DFT results

| Crystal | Symmetry | Method | Atomic volume [Å³ per atom] |
|---|---|---|---|
| Au4OS | P-43m | PBE | 21.3 |
| CrGaF5 | Immm | SevenNet-0 (machine-learned potential) | 13.6 |